PBEsol ΔSCF on r2SCAN geometries run on zinc-blende gallium(III) arsenide, V_As defect, charge +3, atom: As with 4 Ga at 2.39 to 2.50 Å, 4.1 Å from the defect (remark: such values missed their lab check; one k-point can split like atoms by about 0.3 eV) finished: As 3d core-level binding energy shift from the defect-free crystal = 0.72 eV
r2SCAN+rVV10 run on the 180° domain wall on (31-40) in wurtzite BN, an IDB* with a kink every 3½ cells, whose step moves those kinks (remark: not checked against measurements) finished: domain wall energy density = 921.2 mJ/m², DW migration barrier (whole wall, one step) = 463.0 mJ/m², electric field that suppresses the barrier to collective motion of the entire domain wall at 0 K = 61 MV/cm, polarization change from one side of the DW to the other = 426.3 μC/cm2
r2SCAN+rVV10 with PBEsol's Born charges and ε∞ run on rutile TiO2 with 2 Al for Ti and 1 O vacancy in 8 formula units, lowest arrangement found, (100) film at +1% biaxial strain, space group P1, the ideal rutile cell's axes, single domain at 0 K and fixed strain (remark: this method missed its lab check; r2SCAN+rVV10 missed a lab check of how strain shifts anatase's soft mode; undoped rutile TiO2 comes out much too soft) finished: polarisation response to a 1 MV/cm field normal to the film, in the more polarisable sense = 2.49 μC/cm2, energy-storage density W at 1 MV/cm normal to the film in the softer sense = 1.25 J/cm³
r²SCAN run on a-InGaZnO4 at a low density of 5.53 g/cm³, Ga atom (bonded to 4 O; 3.71 Å from the defect) at interstitial H (charge +1; as a hydroxyl; nearest metals Zn at 2.6 Å, In at 2.7 Å, In at 2.8 Å, Ga at 3.2 Å and Ga at 3.2 Å) (remark: such values missed their lab check; a learned potential made the glass; includes a lasting rearrangement of the glass) finished: ⁷¹Ga C_Q = 14.8 MHz, η_Q = 0.22
RPBE//r2SCAN+rVV10 run on amorphous SiO2 slab terminated with OH at an areal density of 4.1 nm⁻², etch step (*O)3SiCl + Cl2(g) → (*O)2SiCl2 + *OCl (Cl2 breaking the Si-O back bond), at the Si atom initially coordinated to three O at 1.61, 1.63 and 1.64 Å and one Cl at 2.01 Å, breaking the 1.64 Å bond, 1.45 nm² supercell (remark: not checked against measurements; one patch of a glass that a learned potential made; one site of one small amorphous model; the surface is metastable, as it has a lower form) finished: initial-state adsorption energy E_ad (negative for binding) = 0.06 eV, relative energy of the product (separated reactants = 0) = 0.50 eV, reaction energy from separated reactants to product at the most favorable site found = 0.04 eV
ωB97M-V//ωB97X-D3(BJ) run on Cl⁻ formation from gaseous WFCl5 by electron-induced ion-pair dissociation, leaving WFCl4⁺ (remark: not checked against measurements) finished: minimum energy thermochemically required for the reaction at 0 K = 7.24 eV
CCSD(T)//ωB97X-D3(BJ) run on the gas-phase dissociative ionization e⁻ + AlPhCl2 → AlPhCl⁺ + Cl + 2 e⁻ (remark: not checked against measurements) finished: minimum energy thermochemically required for the reaction at 0 K = 11.96 eV
LAK on r2SCAN geometries run on a-In–Ga–Zn–O with cation ratio In:Ga:Zn = 4:2:3, Zn atom (bonded to 4 O; to 5 O without the defect; 2.47 Å from the defect) at interstitial H (charge -1; as H on metal; nearest metals In at 1.8 Å, In at 2.1 Å, Zn at 2.5 Å, Ga at 2.5 Å and Zn at 3.2 Å) (remark: such values missed their lab check; a learned potential made the glass; usually not the lowest form at this charge) finished: ⁶⁷Zn quadrupole coupling C_Q (eQV_zz/h) = -16.0 MHz
PBEsol on rescaled r2SCAN geometries run on rhodium aluminide (RhAl) (Pm-3m, no. 221), cleavage fracture on (111) planes, stepped fracture surface, lateral cell size 4.21 Å by 7.29 Å (remark: not checked against measurements) finished: relaxed cleavage energy (sum over both faces, most stable structure found in r2SCAN) = 4.95 J m-2
r²SCAN run on AlSb (F-43m), intrinsic stacking fault on (111), under 3% tensile strain along the plane's normal, counting the work against that constant stress, repeated every 51 Å (remark: not checked against measurements) finished: calculated bandgap of the fault-free crystal = 1.424 eV
ωB97M-V//PBE0-D3(BJ) run on gas-phase reaction La(OSiMe3)3 → La(OSiMe3)2 + OSiMe3 (remark: not checked against measurements) finished: BDE at 298 K = 533.7 kJ/mol, Gibbs energy change on reaction at 298 K and 1 bar = 476 kJ/mol, Gibbs energy change on reaction at 500 K and 1 bar = 433 kJ/mol, Gibbs energy change on reaction at 700 K and 1 bar = 390 kJ/mol
optB86b-vdW on r2SCAN geometries run on ruthenium aluminide (RuAl) (Pm-3m, no. 221), Mg_Al defect (remark: not checked against measurements) finished: solution energy of Mg relative to bulk Mg and bulk Al = 1.76 eV